Hf3Ni4Sb2As2 (I-42m); r²SCAN; bulk modulus divided by modulus of rigidity: 1.82; longitudinal sound velocity: 4.80 km/s; v$_{t}$: 2.70 km/s; mean sound speed: 3.00 km/s; T$_{Debye}$: 338 K; lower limit of lattice thermal conductivity: 0.81 W/(m K)